Computed values

MACE-MPA-0 (machine-learned potential) run on NbMoC2 (P-6m2, hexagonal) finished: E_f = -0.2 eV atom⁻¹
PET-OMat-S (machine-learned potential) run on LuAlH6 (R-3m, rhombohedral) finished: E_f = -0.3 eV atom⁻¹
r2SCAN+SOC run on Ti2Ge (I4/mcm, tetragonal) (remark: doubtful: it includes the strain energy of another functional's geometry) finished: E_f = -0.6 eV atom⁻¹
DFT-LDA run on Hf2TiSi2 (C2/m) (remark: doubtful: it includes the strain energy of another functional's geometry) finished: E_f = -0.7 eV atom⁻¹
HSE06 hybrid DFT run on YScCS (P6_3mc, hexagonal) finished: E_f = -1.5 eV atom⁻¹
DFT (PBEsol) run on Ag2ZnSiSTe3 (Cm, monoclinic) finished: E_f = -0.2 eV atom⁻¹
r2SCAN meta-GGA run on Co3Au2AgPb2 (Amm2, orthorhombic) finished: E_f = 0.3 eV atom⁻¹
HSE06 hybrid DFT run on SrMg2P2O8 (R-3, rhombohedral) finished: E_f = -2.9 eV atom⁻¹
RPA@r2SCAN run on MgCo2In (P4/mmm, tetragonal) (remark: doubtful: it includes the strain energy of another functional's geometry) finished: E_f = 0.1 eV atom⁻¹
optB88-vdW run on LiBrF6 (R-3m, rhombohedral) finished: E_f = -1.5 eV atom⁻¹
HSE06 hybrid DFT run on In2Si7 (P-31m, trigonal) (remark: doubtful: it includes the strain energy of another functional's geometry) finished: E_f = 0.7 eV atom⁻¹
TPSS run on Cu2HgHfS3Se (Cm, monoclinic) (remark: doubtful: it includes the strain energy of another functional's geometry) finished: E_f = -0.5 eV atom⁻¹
AM05 run on Cu4SiGeS6 (P1, triclinic) finished: E_f = -0.4 eV atom⁻¹
r2SCAN+D3(BJ) run on CaBeP2Te3Se3 (P1, triclinic) finished: E_f = -0.5 eV atom⁻¹
HSE06 hybrid DFT run on NiCu2Al4 (Cmmm, orthorhombic) finished: E_f = -0.4 eV atom⁻¹
rVV10 run on NbMo3S8 (Imm2, orthorhombic) finished: E_f = -1.0 eV atom⁻¹